DFT results

r2SCAN with HSE06's shift predicts that amorphous 75ZnO–25HfO2 (mol%) (remark: a learned potential made the glass) has a refractive index n at λ = 633 nm of 2.024. r2SCAN with HSE06's shift predicts that amorphous 48.1In2O3–29.6ZnO–22.2SnO2 (mol%) (remark: a learned potential made the glass) has a refractive index n at λ = 633 nm of 2.123. r2SCAN with HSE06's shift gives amorphous 66.3SnO2–14.1Ga2O3–8.6In2O3–11ZnO (mol%) (remark: a learned potential made the glass) a refractive index n at λ = 633 nm of 2.049. r2SCAN with HSE06's shift predicts that amorphous 71SnO2–29In2O3 (mol%) (remark: a learned potential made the glass) has a refractive index n at λ = 633 nm of 2.110.